Computed values

[AFQMC on cohesion (with the RPA's size correction)] Rb2BaTe2O8 [R-3m]: auxiliary-field QMC cohesive energy E_coh = 4.04 eV/atom, relative correlation contribution to the cohesive energy = 53 %
[r²SCAN] TlOsO3 [P6_3/mmc]: net spin moment = 0.00 Bohr magnetons per atom
[r²SCAN] Li6O2(O2) [P2_1/c]: net spin moment = 0.00 Bohr magnetons per atom
[r²SCAN] Sr4SiSe2 [Amm2]: density ρ = 3.91 g/cc, E_hull (compound itself excluded from the hull) = 59 meV atom⁻¹, E_coh per atom = 3.91 eV/atom, D(EF) = 0.03 per eV per atom